A neutral Te vacancy defect (Vac_Te) (site 2 of 3) in ordered In0.25Ga0.75Te0.75S0.25 (P3m1) (32-atom cell, from the pure elements) was studied in HSE06+D3(BJ) (remark: doubtful: it includes the strain energy of another functional's geometry), where its formation energy equals 3.11 eV.
Within r2SCAN-L, MgLaSn (P4/nmm) (remark: doubtful: it includes the strain energy of another functional's geometry) is found to have a formation energy of -0.63 eV per atom.
Within r2SCAN+D3(BJ)+SOC, a neutral H interstitial in Ti2PBi (P63/mmc) (32-atom cell, from the pure elements) (remark: doubtful: it includes the strain energy of another functional's geometry) is found to have a formation energy of 0.71 eV.
A neutral Ir interstitial in SrNbIr2Al (I-4m2) (25-atom cell) was studied in BLYP, where its density of states within about 0.4 eV of the Fermi level equals 0.667 states/eV per atom.
Ag2TlBiCl6 (R3) was studied in r²SCAN, where its computed widest gap near the Fermi level equals 3.027 eV and its computed gap between filled and empty levels equals 3.027 eV.
Mo substituting for Zr (Mo_Zr) (site 2 of 4) in Zr5Te6 (P-3m1) (1 in 15) was studied in r2SCAN+SOC, where its density of states within about 0.4 eV of the Fermi level equals 0.597 states/eV per atom.
Within HSE, Y5BiSc2O12 (P1) (remark: doubtful: it includes the strain energy of another functional's geometry) is found to have an energy of mixing from Y3ScO6 and Bi3ScO6 in the R-3 structure of 7.635 meV/atom.
Mn2Fe3Ge3 (R-3m) was studied in rVV10 (remark: doubtful), where its computed band gap equals 0.00 eV.
The neutral O interstitial (O_i) in In2GaSb3 (P21) (24-atom cell) was studied in HSE, where its computed widest gap near the Fermi level equals 0.501 eV and its computed gap between filled and empty levels equals 0.501 eV.
Within HSE06+D3(BJ), a neutral Hf vacancy (next to 6 Se) in Hf3Ti2S2Se8 (C2/m) (45-atom cell) (remark: doubtful: the cell, or its vacuum, may be too small for this result) is found to have a computed widest gap near the Fermi level of 1.010 eV and a computed gap between filled and empty levels of 1.010 eV.
As8Se3 (R-3m) was studied in r²SCAN, where its density of states within about 0.4 eV of the Fermi level equals 0.102 states/eV per atom.
Pb substituting for Ga (Pb_Ga) (site 4 of 4) in Ga4BNP4 (R3m) (1 in 12) was studied in r2SCAN+rVV10 (remark: doubtful: the moment doesn't fit the electron count, so bands are partly filled on this k-mesh), where its computed widest gap near the Fermi level equals 1.147 eV and its computed gap between filled and empty levels equals 0.000 eV.